DFT results

La<sub>4</sub>Si<sub>2</sub>O<sub>7</sub>Se<sub>3</sub> (I4<sub>1</sub>/amd), neutral point defect V<sub>Se</sub>, 4a site (0, 0.75, 0.12), Se-rich conditions; r2SCAN; formation energy: 4.40 eV